First-principles data

## substitutional carbon complex at sites B(-1,-1), B(-1,-2), N(-1,-2) and N(0,0) in hexagonal boron nitride under an applied strain of (+2%, +2%)
r2SCAN Berry phase and orbital centroids results
permanent dipole difference of the optical transition: 19.2 D